DFT results

Crystal & Space group & Functional & Crystallographic density D$_{x}$ [g/cc] & DOS(E$_{F}$) [per eV per atom] \\
\hline
hexagonal Li$_{3}$La$_{3}$RuPd$_{2}$ & P-62m & BEEF-vdW & 6.17 & 0.61 \\